Crystal & Case & Method & Remark & ¹⁷O quadrupole coupling constant (C_Q) [MHz] \\
\hline
amorphous InGaZnO4 & O atom (bonded to 2 In, 1 Ga and 1 Zn; 3.30 Å from the defect) at an O vacancy (charge +2; the missing O was bonded to 2 Ga and 1 Zn; nearest metals Ga at 2.3 Å, Zn at 2.4 Å, Ga at 2.4 Å, Ga at 3.1 Å and In at 3.5 Å) & HSE06 on r2SCAN geometries & such values missed their lab check; a learned potential made the glass; the sign means little, as η is near 1 & -1.89 \\